B at the Σ3 (111)[1-10] symmetric tilt grain boundary in fcc Ir, substituting for Ir 3.0 Å from the boundary plane, one solute atom per 0.77 nm² by r2SCAN (remark: this method missed its lab check; the solute relaxes over 1 Å off that site) → segregation energy from an interstitial site in bulk Ir (negative if bound) 0.49 eV